Simulation summary

optB88-vdW//rev-vdW-DF2 gives SiHI2 adsorbed on Si-terminated C54-TiSi2(111) precovered with 8.8 Br per nm² (1.36 nm² cell) (remark: the same calculation in rev-vdW-DF2 missed its lab check on clean surfaces; the surface itself rearranges; the layer rearranges into a lower form than its reference; an adsorbed state may be short-lived; the layer has a lower arrangement that the search missed; the search may have missed a lower arrangement of the layer; may include a further rebuilding of the surface; the layer is metastable) a formation energy (against HI(g), SiH4(g) and H2(g)) of -0.69 eV and a change in adsorption energy from the clean surface (positive if weaker) of 1.80 eV.

binary-encounter-Bethe (BEB) theory on G0W0 levels//ωB97X-D3(BJ) gives gaseous Cu(dmap) (name: (1-dimethylamino-2-propoxo)copper) (remark: not checked against measurements) a total electron-impact ionization cross section at 8 eV of 0.0810 Å², a total electron-impact ionization cross section at 10 eV of 0.611 Å², a total electron-impact ionization cross section at 12 eV of 1.40 Å², a total electron-impact ionization cross section at 15 eV of 3.41 Å², a total electron-impact ionization cross section at 20 eV of 7.88 Å² and a total electron-impact ionization cross section at 30 eV of 14.7 Å².